DFT results

Compound & Space group & Case & Theory & Remark & Result & measured \\
\hline
L12 Pt$_3$In & - & - & LDA & - & VRH Poisson's ratio 0.354; longitudinal sound speed in the polycrystalline material 4.351 km/s; aggregate shear-wave velocity V$_S$ 2.067 km/s; elastic Debye temperature θ$_D$ 276.6 K & Debye temperature 272 K (Cu3Au type, calorimetric, extrapolated to 0 K) \\
Y$_2$Si$_2$O$_7$ & Fd$\bar{3}$m, #227 & under 6 GPa & GGA-PBEsol & - & calculated band gap 4.97 eV & - \\
zinc-blende ZnSe & F-43m & +2% uniaxial strain along [111] & GW (G0W0@PBE) & - & calculated minimum direct band gap 2.248 eV & unstrained ZnSe (sphalerite, F-43m): band gap 2.58 eV (at Γ) \\
SnSi4Ge5 & I-4 & +1% uniaxial strain along [100] & GLLB-SC & doubtful & effective mass of electrons 0.27 m₀ & - \\
rock salt ZrN & Fm$\bar{3}$m, #225 & - & RPBE & - & electronic density of states near the Fermi level (within about 0.2 eV) 0.342 states/eV per atom; mean Fermi velocity ⟨v$_F$⟩ 10.04 10⁵ m/s & - \\
Ti$_3$Hf$_2$CrN$_6$ & P$\bar{6}$, #174 & with the lattice vectors of Ti$_3$CrMo$_2$N$_6$ & GGA-PBE & doubtful & calculated band gap 0.00 eV & - \\
GeSnO$_3$ & Pm$\bar{3}$m, #221 & - & GGA-PBEsol & - & compression modulus 157 GPa & - \\
CdI2-type HfSe$_2$ & - & - & HSE03 & - & calculated band gap 0.74 eV & band gap 1.1 eV \\